First-principles data

DFT-r2SCAN gives Y₃CSb in Cmmm, No. 65 a band centre from the Fermi level (filled shells, Sb 5p) of -3.29 eV.